DFT results

GGA-PBEsol run on Fe2Mn [I4/mmm], (001) surface, 21.1 Å film (remark: doubtful) finished: theoretical E_gap = 0.00 eV
GGA-PBE run on monoclinic AlTaO4 (010) [C2/c], 10.0 Å film finished: theoretical E_gap = 3.21 eV
rev-vdW-DF2 run on rhombohedral Al4C3 [R-3m], (11-20) surface, 5.0 Å film finished: theoretical E_gap = 0.26 eV; vs observed: bulk Al4C3 (R-3m): band gap = 2.0 eV (approximate value)
GGA-PBEsol run on hexagonal WSi2 (0001), 4.4 Å film finished: theoretical E_gap = 0.00 eV; vs observed: WSi2 (hexagonal, P6222): band gap = 0.4 eV (film, resistivity vs temperature)
r²SCAN run on trigonal CdZnTe2 [P3m1] finished: theoretical E_gap = 1.22 eV
HSE06@PBE run on KAlF4 [I-4m2], (100) surface, 14.6 Å film finished: theoretical E_gap = 8.36 eV
GGA-PBEsol run on marcasite FeTe2 (010) [Pnnm], 15.6 Å film (remark: doubtful) finished: theoretical E_gap = 0.00 eV; vs observed: bulk FeTe2 (Pnnm): band gap = 0.92 eV (thermal gap)
GGA-PBEsol run on cubic IrSi2 (111) [Fm-3m], 16.4 Å film finished: theoretical E_gap = 0.00 eV
r²SCAN run on cubic YBi3Cl12 [Im-3m] finished: theoretical E_gap = 2.54 eV
r2SCAN+D3(BJ) run on rhombohedral Cd2Zn2SeTe3 [R3m] finished: theoretical E_gap = 0.89 eV
LDA run on tetragonal Ba2TeS [P4/mmm] finished: theoretical E_gap = 1.43 eV
LDA run on trigonal Cu2Al3 (10-10) [P-3m1], 7.2 Å film finished: theoretical E_gap = 0.00 eV
GW (G0W0 from PBE) run on SnSi [P63mc] finished: theoretical E_gap = 0.52 eV
HSE06@PBE run on hexagonal Li3As (11-20) [P6/mmm], 4.5 Å film finished: theoretical E_gap = 1.69 eV
LDA run on 4H-SnSe2 [P6_3mc] finished: theoretical E_gap = 0.00 eV; vs observed: SnSe2 (P-3m1): band gap = 1.0 eV
rev-vdW-DF2 run on monoclinic AlSe [C2/m], nanosheet, 2 layers finished: theoretical E_gap = 1.51 eV